Calculated properties

Formula; Case; Functional; Remark; Log10 of the rate constant of crossing the barrier in s⁻¹ (from the adsorbed state, 100 °C); Log10 of the rate constant of crossing the barrier in s⁻¹ (from the adsorbed state, 200 °C); Log10 of the rate constant of crossing the barrier in s⁻¹ (from the adsorbed state, 300 °C); Log10 of the rate constant of crossing the barrier in s⁻¹ (from the adsorbed state, 400 °C)
α-cristobalite SiO2(101) terminated by 4.9 non-geminal single silanol groups per nm²; "reaction O-Sb(OEt)2* + H2O + H2O → O-Sb(OH)(OEt)* + EtOH + H2O (co-reactant's ligand exchange; following O-H* + Sb(OEt)3 → O-Sb(OEt)2* + EtOH; the grafted Sb is bonded to one O of the surface), 1.63 nm² surface cell"; transition-state theory on RPBE//r2SCAN+rVV10; r2SCAN+rVV10 missed its lab check on barriers; -0.3; 2.3; 3.9; 5.0